Calculated properties

[HSE06] Y2GaSi2 in P4/mbm, Cu replacing Ga, substitution level 1/6 (remark: doubtful): substitution energy E_sub = -0.02 eV
[SevenNet-0 (machine-learned potential)] Sc2In3AlN6 in Pmm2, C replacing N (site 4 of 6), substitution level 1/12: substitution energy E_sub = 2.35 eV
[vdW-DF3-opt1] Sc3AuIn2 in P4/mmm, (110) slab, 9.4 Å slab (remark: doubtful: it includes the strain energy of another functional's geometry): surface energy σ = 1.23 J m⁻²
[r2SCAN+rVV10+SOC] CaAuAs in P-6m2, (11-20) surface, 15.2 Å film (remark: doubtful: it includes the strain energy of another functional's geometry): surface energy σ = 1.04 J m⁻²
[PBEsol] Cr3B2 in P4/mbm: formation energy from the elements = -0.48 eV per atom
[PET-OMAD-S (machine-learned potential)] Au3SnBiSb in Cmcm: maximum phonon frequency at Γ (simulation cell) = 123.9 cm-1
[LDA] NbSn2S6 in P-31m, 2D sheet, 2-layer slab: D(E) averaged from about 0.2 eV below to about 0.2 eV above EF = 0.206 states/eV per atom
[r2SCAN+SOC] Ca3Co4Ga2 in C2/m, (010) slab, 4.1 Å slab: magnetization M = 0.65 μB/atom
[PBEsol] Pt4CuGa in C2/m, (100) slab, 16.5 Å slab: D(E) averaged from about 0.2 eV below to about 0.2 eV above EF = 0.659 states/eV per atom
[PBEsol] Ti2Bi in I4/mmm, (100) surface, 8.1 Å film (remark: doubtful: the cells may differ in a second way, such as a distortion that only some of them made, so their differences needn't come from the stated change): surface energy σ = 1.41 J m⁻²
[PBEsol] Cu4TeSe5 in Pmmn: D(E) averaged from about 0.4 eV below to about 0.4 eV above EF = 0.553 states/eV per atom
[AM05] Mn3Fe3Pt2Ni2 in P4mm: D(E) averaged from about 0.4 eV below to about 0.4 eV above EF = 1.011 states/eV per atom, near-EF spin polarization = -8.65 %, highest spin moment of any atom = 3.480 μ_B